Calculated properties

- Pt4Ag4Mg3Pb (Pmm2): LAK (remark: doubtful: it includes the strain energy of another functional's geometry) mixing energy relative to PtAgPb and PtAgMg in the Imma structure 1.579 meV per atom